Within DFT (PBE), Nb3TaN4 [R-3m] is found to have a lattice parameter a of 3.130 Å, a unit-cell parameter c of 30.54 Å, a density of 9.915 g/cm3, an average nearest-neighbour interatomic distance of 2.201 Å, a shortest N nearest-neighbour distance of 2.189 Å and a d_max from N to its first coordination shell of 2.236 Å.